Computed values

Q³ α-cristobalite SiO<sub>2</sub>(101) surface (4.9 SiOH nm⁻²), band of the bend of OH bonded to Si (mixed with the Si-O stretch of OH bonded to Si; motion of the slab's own bonds; the higher in wavenumber of 2 such; 2 modes per cell) at the reacting site before the step O-SiMe3* + SiCl4 → O-SiCl3* + SiMe3Cl (earlier: SiMe3(NMe2) binds at O-H and loses NMe2 as HNMe2), 1.6 nm² cell
functional: r2SCAN+rVV10
share of the assigned vibration in the band: 45 %